DFT results

HSE06 predicts that the In–Ag complex (In_Zn–Ag_Zn) in wurtzite ZnO (charge +1, spin 1/2, about C1 symmetry, nucleus: O with 3 Zn at 1.97 to 1.98 Å and 1 Ag at 2.19 Å, 2.19 Å from the atom with the most spin) has a ¹⁷O HFC principal value A_ii (lowest in magnitude) of -15.0 MHz, a ¹⁷O HFC principal value A_ii (second largest in magnitude) of -15.1 MHz, an oxygen-17 hyperfine interaction tensor eigenvalue farthest from zero of -106 MHz and a core-polarization contribution to the ¹⁷O isotropic hyperfine coupling constant of 26.1 MHz. PBE0-D3(BJ)/SMD//B3LYP-D4 gives Si–Si bond scission by OH⁻ in water for the silicon model cluster Si(SiH3)(OH)2–SiH3 (1 M etchant, 6 more waters treated explicitly, associative channel) (remark: this method missed its lab check) a ΔG‡ at 25 °C (maximum rise in G from the reactants or any prior minimum) of 59.7 kJ mol⁻¹ and a base-10 logarithm of the per-bond Eyring rate in s⁻¹ at 25 °C and an etchant concentration of 1 mol L⁻¹ of 2.3. PBEsol predicts that In diffusion in bulk fcc Rh (remark: the same calculation in r2SCAN missed its lab check) has an Arrhenius activation energy for diffusion, including any point-defect formation term of 3.76 eV. r²SCAN+rVV10 predicts that perovskite BaTiO3 with 3 La for Ba and 3 Al for Ti in 8 formula units (one quasi-random cell, stress-free, space group Cm, pseudocubic axes a ≤ b ≤ c) (remark: not checked against measurements) has an a-axis lattice constant of 3.905 Å, a b lattice parameter of 3.920 Å, a c-axis lattice constant of 3.920 Å, a formula-unit volume of 59.99 Å³ and an avg. ∠M–X–M (X = anion linking MX₆ octahedra) of 175.8 degrees. ωB97M-V//ωB97X-D3(BJ) predicts that the gas-phase dissociation Se(NMe2)(OH)⁺ → Se(OH) + NMe2⁺ (rearranged) (remark: not checked against measurements) has an E_diss at 0 K of 0.21 eV. r2SCAN predicts that tin diffusion in the Ru lattice (remark: this method missed its lab check) has an Arrhenius activation energy for diffusion, including any point-defect formation term of 4.78 eV. PBEsol on HSE06 geometries gives the N–In complex (N_O–In_Hf) in monoclinic HfO2 (charge -1, spin 1/2, on the O site with 3 Hf at a mean 2.08 Å, about C1 symmetry, nucleus: Hf with 6 O at 2.04 to 2.25 Å and 1 N at 2.16 Å, 2.16 Å from the atom with the most spin) (remark: this charge is never the stable one) a Voronoi atomic spin population ρ of -0.005 electrons. r²SCAN+rVV10 predicts that the reaction O-H* + O-Al(OH)2* → (O)2Al(OH)* + H2O (condensation; following O-H* + AlMe3 → O-AlMe2* + CH4 and then O-AlMe2* + H2O → O-AlMe(OH)* + CH4 and then O-AlMe(OH)* + H2O → O-Al(OH)2* + CH4; the grafted Al is bonded to one O and one OH of the surface) on α-Al2O3(0001) hydroxylated to 15.3 bridging OH/nm² (1.37 nm² supercell) has a computed thin-slab band gap including surface states before the reaction of 5.05 eV, a computed transition-state bandgap of the thin slab with surface states included of 5.13 eV and a computed band gap of the thin slab after the reaction step (surface states included, any gas-phase product removed) of 5.08 eV. RPBE gives F on N's site next to a vacancy of N in rock-salt ZrN (Fm-3m) (in the lowest form on its migration path) (remark: not checked against measurements) an Ω_rel of 5.2 Å³. r²SCAN ΔSCF on r²SCAN+rVV10 geometries gives an N atom (in C4H12N2P; bonded to 2 C and P; one of 2 alike) of the adsorbed product of the step O-H* + P(NMe2)3 → O-P(NMe2)2* + HNMe2 on hydroxylated α-cristobalite SiO2(101) (single silanols, 4.9 OH/nm²) (adsorbed at a surface density of 0.61 × 10¹⁴ per cm²) (remark: not checked against measurements; the product may have lower forms) a core-level N 1s binding-energy shift (relative to N bonded to 2 C and P in gaseous P(NMe2)3) of 0.76 eV, an initial-state part of the N 1s shift (relative to N bonded to 2 C and P in gaseous P(NMe2)3) of 1.34 eV and a final-state (screening) part of the N 1s shift (relative to N bonded to 2 C and P in gaseous P(NMe2)3) of -0.58 eV. HSE06 predicts that B on Nb's site in B-Nb2O5 (C2/c) (remark: this charge state isn't settled) has a distance between B and its nearest neighbor O in the +4 charge state of 1.47 Å and a displacement of B from the lattice site in charge state +4 of 1.67 Å. DD-r²SCAN gives the Ti–F complex (Ti_Hf–F_O) in HfZrO4 (Pc, monoclinic) (ordered alloy, lowest-energy configuration for each charge state) (remark: not checked against measurements) a relaxation volume ΔV_rel of the 0 charge state of -1.3 Å³. r²SCAN with HSE06 band edges gives Mg-site Sb (Sb_Mg) in MgZn7Se8 (F-43m, cubic) (ordered alloy) (remark: such peaks were too low in GaN) a peak photon energy emitted if electron capture by the +2 charge state is radiative of 1.65 eV. RPBE on r²SCAN geometries gives a Sb interstitial (Sb_i) in MoSi2 (I4/mmm, tetragonal) (remark: not checked against measurements; may not be converged with the cell's size; it pushes an atom of Si off its site) a solution energy of Sb relative to bulk Sb of 7.23 eV. HSE06 ΔSCF on r²SCAN+rVV10 geometries gives a C atom (in C2H5; bonded to 2 H and C, and to Ga of the surface) of reacted AlEt3 (split into C4H10Al (on Ga and O) and C2H5 (on Ga)) on bare β-Ga2O3(010) (coverage 0.73 per nm²) (remark: its lab check passed, but had no case like this; the surface is metastable, as it has a lower form; other products may be lower) a binding energy E_b of the carbon 1s level with respect to the vacuum level of the surface without adsorbates (calibrated to one measured line) of 289.40 eV. PBE0-D3(BJ)//ωB97X-D3(BJ) predicts that the gas-phase dissociative electron attachment e⁻ + Nb(O)Et3 → Nb(O)Et2⁻ (rearranged) + C2H5 (remark: not checked against measurements; a ground state's spin is unsure) has a thermodynamic threshold energy at 0 K of 2.05 eV.